Computed values

optB88-vdW//rev-vdW-DF2 run on reaction Rh(EtCp)(cod)* → Rh(EtCp)* + cod* on Rh(111) precovered with 1.3 (EtCp) per nm², 1.57 nm² cell, cod: 1,5-cyclooctadiene (remark: the same calculation in rev-vdW-DF2 missed its lab check on clean surfaces' barriers; DFT didn't follow the whole path) finished: transition-state energy relative to the adsorbed reactant = 1.40 eV
HSE06 hybrid DFT run on cubic diamond (C), C–Sn defect pair (C_i–Sn_C), most stable geometry for each charge state (remark: depends on the cell's size; the spin is unsure) finished: defect relaxation volume for q = 0 = 26.6 Å3, biaxial strain coefficient of the defect formation energy ((001) plane, tensile positive), lowest value over all orientations, charge state 0 = -1569 meV/%, maximum dE_f/dε over defect orientations for biaxial tensile strain in the (001) plane, charge state 0 = -982 meV/%, strain sensitivity of the defect formation energy under [110] uniaxial tensile stress, signed minimum over orientations (q = 0) = -851 meV/%, maximum ∂E_form/∂ε over orientations, uniaxial tension along [110] with lateral relaxation, charge state 0 = -454 meV/%